Computed values

r²SCAN predicts that Cs2ZnMn2TeF6 in C2221 has a net spin moment of 0.00 Bohr magnetons per atom. r²SCAN gives Y<sub>3</sub>CuO<sub>5</sub> in P31m, No. 157 a ΔH<sub>f</sub> of -3.23 eV atom⁻¹. HSE06 gives LiSc<sub>2</sub>O<sub>2</sub>N in P-3m1, No. 164 a computed minimum vertical gap between the valence and conduction bands of 4.15 eV. r²SCAN predicts that Hg3IrO6 in R-3c has a volumetric mass density of 9.50 g/cm3, a formation energy with respect to competing phases of 89 meV/atom and a cohesive energy of 3.02 eV atom⁻¹. r2SCAN+rVV10 predicts that Tl<sub>3</sub>In<sub>2</sub>O<sub>5</sub>(OH)<sub>5</sub> in Pm, No. 6 has an average volume per atom of 10.7 Å^3/atom. r²SCAN gives the (01-12) surface of corundum-type Ti2O3 in R-3c an electron work function of 2.93 eV. When Ti2O3 (R-3c) is measured, the work function is 3.9 eV (single crystal, (10-12) face, UHV cleaved). r²SCAN gives V<sub>3</sub>FeNi<sub>2</sub>Si<sub>3</sub> in Amm2, No. 38 a volumetric mass density of 6.18 g/cm3, a formation energy with respect to competing phases of 28 meV/atom, a cohesive energy of 5.20 eV atom⁻¹ and a DOS at the Fermi level of 0.32 per eV per atom. r2SCAN+U predicts that TiTaO<sub>4</sub> in P-42<sub>1</sub>m, No. 113 has a ΔH<sub>f</sub> of -3.24 eV atom⁻¹. r2SCAN+rVV10 gives Ge<sub>2</sub>Te in Pmma, No. 51 an average volume per atom of 27.8 Å^3/atom. r2SCAN+rVV10 gives GeRu<sub>2</sub>O<sub>7</sub> in Fmmm, No. 69 an average volume per atom of 13.0 Å^3/atom. r²SCAN predicts that Ti2GaGe2 in P4/mbm has a computed energy gap of 0.00 eV. r²SCAN gives Ca<sub>2</sub>Ag<sub>2</sub>SiO<sub>5</sub> in P-1, No. 2 a ΔH<sub>f</sub> of -2.34 eV atom⁻¹. r2SCAN+U+rVV10 gives MnSnVO6 in P2/c a ΔH<sub>f</sub> of -2.11 eV atom⁻¹. PBEsol predicts that LiMnC in P4/nmm, No. 129 has an incompressibility of 129 GPa. r²SCAN gives Ca3TiO5 in Cc (no spin) a volumetric mass density of 3.53 g/cm3 and a cohesive energy of 6.09 eV atom⁻¹. r²SCAN predicts that Cu<sub>2</sub>Ru<sub>2</sub>O<sub>5</sub> in P1, No. 1 has an average volume per atom of 11.0 Å^3/atom. r2SCAN, with a whole hole gives Sr<sub>2</sub>RuNbO<sub>6</sub> in I4<sub>1</sub>22, No. 98 (element: O, hole: whole) (remark: may be 1 to 2 eV off in a magnet with no gap) an energy of the first inflection in the oxygen K-edge XANES in the full core-hole (FCH) approximation of 530.5 eV, a position of the first O K-edge XANES peak (full core hole) of 531.5 eV and an energy of the strongest O K-edge peak (full core hole) of 535.7 eV. r²SCAN gives SrRh<sub>2</sub>Ge<sub>4</sub> in P2<sub>1</sub>/c, No. 14 a net spin moment of 0.00 Bohr magnetons per atom. r²SCAN gives NbCr<sub>3</sub>C<sub>3</sub> in R3m, No. 160 an average volume per atom of 10.6 Å^3/atom. r2SCAN+rVV10 predicts that CaMg3Te4 in R-3m (remark: the crystal is unstable) has an energy of decomposition releasing solid tellurium of 1.96 eV per Te atom. r²SCAN predicts that Sc<sub>3</sub>MgSi in Cmce, No. 64 has a ΔH<sub>f</sub> of -0.34 eV atom⁻¹. r²SCAN gives AgH<sub>2</sub>F<sub>3</sub> in C2/c, No. 15 an average volume per atom of 10.2 Å^3/atom. r²SCAN predicts that Mg<sub>2</sub>MnVO<sub>4</sub> in P2/m, No. 10 has a maximum on-site magnetic moment of 4.08 μB, a saturation magnetic polarisation J<sub>s</sub> of 0.00 T and a min(E<sub>non</sub>-FM) − E<sub>FM</sub> of -210 meV per magnetic atom. r2SCAN+U predicts that Cs<sub>23</sub>Ti<sub>12</sub>O<sub>35</sub> in P1, No. 1 has an incompressibility of 31 GPa.